| crystal | space group | theory | bulk modulus K [GPa] |
|---|---|---|---|
| BaCaSn | P4/nmm | r2SCAN | 28 |